Simulation summary

4H-SiC [P63mc], Ge on Si's site next to vanadium (V, which isn't a vacancy) on Si's site, 4H polytype, charge 0, spin 1/2, on the hexagonal site of Si and the quasi-cubic site of Si, about Cs symmetry, nucleus: V with 4 C at 1.95 to 1.98 Å, part of the defect and with the most spin
functional: HSE06
remark: transition-metal guests' couplings missed their lab check; the orbital term is left out, and may be large
⁵¹V isotropic HFCC: -63.2 MHz
axial anisotropy (A∥ − A_iso)/2 of the ⁵¹V hyperfine tensor: -94.3 MHz

MgO (magnesium monoxide) [#225], substitutional vanadium impurity at the Mg site, charge +1, spin 1, about D4h symmetry, nucleus: V with 6 O at 2.02 to 2.08 Å, part of the defect and with the most spin
functional: r2SCAN on HSE06 geometries
remark: transition-metal guests' couplings missed their lab check; the orbital term is left out, and may be large
⁵¹V isotropic HFCC: -99.4 MHz
axial anisotropy (A∥ − A_iso)/2 of the ⁵¹V hyperfine tensor: 50.0 MHz